Simulation summary

r²SCAN+rVV10 with HSE06 band edges run on BaTe(100)/Ba₃As₁₄(001) heterointerface finished: band offset VBM(film) − VBM(substrate) = 1.24 eV, band offset CBM(film) − CBM(substrate) = 1.52 eV
r²SCAN+rVV10 with HSE06 band edges run on SrO(100)/tetragonal HfO₂(001) heterointerface, lattice match 2 finished: band offset VBM(film) − VBM(substrate) = 2.65 eV, band offset CBM(film) − CBM(substrate) = 1.12 eV